Crystal; Symmetry; Functional; Result
TaNb4Al; C2/m; DFT (r2SCAN); "mean Bader effective charge QB of Ta -0.10 e; mean Bader effective charge QB of Nb 0.08 e; mean Bader effective charge QB of Al -0.23 e"
LaFe3Al9; C2/m; DFT (r2SCAN); "ωp 3.26 eV; vF,rms 4.29 ×10⁵ m/s; bulk resistivity × electron mean free path 21.8 ×10⁻¹⁶ Ω m²; lowest free-carrier plasma energy 2.92 eV; largest intraband plasma frequency 3.85 eV; ρλ product along the best axis 15.0 ×10⁻¹⁶ Ω m²"
Ba6N3Br2Cl; P-3m1; r²SCAN+rVV10; valence-band separation Ev1 − Ev2 0.01 eV
La2Ag3; Fdd2; DFT (r2SCAN); "mean Bader atomic volume of lanthanum 25.4 Å^3; mean Bader atomic volume of silver 25.8 Å^3"
AgReCl6; C2/m; r²SCAN+rVV10; formation energy from the elements -0.79 eV atom⁻¹
ScNbP; Pnma; DFT (r2SCAN); "Nb NQCC (absolute value) 16.1 MHz; highest nuclear quadrupole resonance frequency of niobium 2.64 MHz; EFG tensor eigenvalue Vzz for P 2.18 ×10²¹ V/m²; asymmetry parameter η of the P EFG tensor 0.15"
NaLi2Sc3S6; C2/m; DFT (r2SCAN); "hole mass 23° off [101] 0.52 m₀; hole effective mass along [010] 0.53 m₀; hole mass 19° off [10−1] 4.2 m₀"
Bi2O2(TeO3); Aem2; r²SCAN+rVV10; "intralayer electron effective mass 0.62 m₀; electron density-of-states effective mass 0.92 m₀; NC (300 K) 2.2e+19 cm⁻³; energy separation between the two lowest conduction bands 0.95 eV; mh* 1.8 m₀; in-plane hole effective mass 2.5 m₀"
RhBi2; C2/m; r²SCAN+rVV10; ρλ along the worst axis 21.9 ×10⁻¹⁶ Ω m²
Li3LuAs2; P-3m1; DFT (r2SCAN); "electron mass m* in the basal (ab) plane 0.31 m₀; effective mass of electrons along the crystallographic c axis 0.52 m₀"
C9H14Br4; P-1; r²SCAN+rVV10; "electron density-of-states effective mass 9.6 m₀; NC (300 K) 7.5e+20 cm⁻³; energy separation between the two lowest conduction bands 0.01 eV; mh* 9.5 m₀; valence-band density-of-states effective mass 6.8 m₀; 300 K effective density of valence-band states NV 4.4e+20 cm⁻³"
C6H13N3O9S2; P-1; r²SCAN+rVV10; formation energy from the elements -0.72 eV atom⁻¹
FeAuBr5; C2/c; r²SCAN+U+rVV10; D(EF) with spin-orbit interaction 0.08 per eV per atom
Sr2CoAuN; P4/mmm; DFT (r2SCAN); "volume scaling exponent of the magnetic moment 1.06; modulus of hydrostatic compression 66.6 GPa"
Na4CrTi3S8; R3m; DFT (r2SCAN); "minimum Cr–S interatomic distance 2.43 angstrom; minimum Ti–S interatomic distance 2.44 angstrom; minimum Na–S interatomic distance 2.80 angstrom"
CaNiSn2; Cmcm; DFT (r2SCAN); "interband contribution to ε2 at 3 eV 15; interband contribution to ε2 at 5 eV 8.1"